DFT results

r²SCAN on HSE06 geometries run on C (Fd-3m), Be on C's site next to N on C's site, charge 0, spin 1/2, about Cs symmetry, nucleus: C with 3 C at 1.49 to 1.51 Å and 1 Be at 1.77 Å, with the most spin (remark: in a test radical the isotropic part was over 25% off the all-electron value) finished: isotropic ¹³C hyperfine coupling a = 87.5 MHz, axial ¹³C hyperfine coupling b (A∥ = a + 2b) = 39.1 MHz
DD-PBE0 on HSE06 geometries run on beta-SiC, Rh on the Si site (Rh_Si), 3C polytype, charge -1, spin 1, about Cs symmetry, nucleus: C with 4 Si at 1.88 to 1.90 Å, 4.76 Å from the atom with the most spin, mean of 4 alike, the higher in isotropic coupling's size of 2 such (remark: the ground state is unsure) finished: isotropic ¹³C hyperfine coupling a = 7.50 MHz, axial ¹³C hyperfine coupling b (A∥ = a + 2b) = 0.42 MHz, net spin on the atom (in its Voronoi cell) = 0.009 electrons